At the DFT (PBEsol) level, TiTa3Co8 [P-4m2, tetragonal] (-3% biaxial strain in the (001) plane) shows a calculated band gap Eg of 0.00 eV.
According to hybrid DFT (HSE06), a freestanding sheet of CrGaS2I2 has a magnetic moment per atom of 0.50 μ_B/atom.
According to DFT (PBEsol), Ti3VSi4 [Pmmm, orthorhombic] (+1.2% uniaxial strain along [100]) has a density of states within about 0.2 eV of the Fermi energy of 0.644 states/eV per atom and a σ_uniaxial (tensile > 0) of 1.696 GPa.
According to hybrid DFT (HSE06), a freestanding sheet of bismuth(III) selenide (Bi2Se3) has an E_vac − E_CBM of 4.81 eV.